First-principles data

Calculations on a (31$\bar{2}$) slab of La$_{2}$O$_{2}$(CO$_{3}$) in C2/c with DFT-r2SCAN yield a surface energy of 0.74 J/m2.
Calculations on a (001) slab of Sc$_{7}$O$_{6}$N$_{2}$ in Cmcm with DFT-r2SCAN yield a surface energy of 1.13 J/m2.